Calculated properties

| compound | symmetry | method | computed Eg [eV] |
|---|---|---|---|
| CuMgCdInSe4 | I-4, tetragonal | an optimally tuned hybrid with spin-orbit coupling | 1.9 |
| Cs2TlGeTe4 | C2, monoclinic | HSE06 | 0.8 |
| NaSrSb | F-43m, cubic | r2SCAN | 2.0 |
| KGa2Te6Cl9 | P1, triclinic | DD-r²SCANH with spin-orbit coupling | 3.0 |
| TaRhCu | Pnma, orthorhombic | r2SCAN | 0.0 |
| BaCa2P2 | P-3m1, trigonal | HSE06 | 2.2 |
| Cs2HgS | Fm-3m | r²SCAN+rVV10 | 2.0 |
| MgB4O7 (magnesium tetraborate) | Pmn21, orthorhombic | HSE06 | 7.2 |
| Li3MnC | P4/nmm, tetragonal | r2SCAN | 0.0 |
| ScSi2O6 | I4/mcm | r2SCAN | 0.8 |
| MnInO(AsO4) | P21/c, monoclinic | r²SCAN+U+rVV10 | 1.6 |
| NiGe6 | R-3m | r2SCAN | 0.0 |
| Fe2GeO5 | P2/m, monoclinic | HSE06 | 2.1 |
| Mn2Au3Sb3 | I-4m2, tetragonal | r²SCAN+rVV10 | 0.0 |
| W4S9 | R3m, rhombohedral | HSE06 | 2.0 |
| Na3CoO(CO3)2 | P-1, triclinic | HSE06 | 3.4 |